OH(ads) on clean Ir(111), molecularly adsorbed at 0.98 per nm²; vdW-DF2; shortest O_ads–Ir_surf bond distance 2.21 Å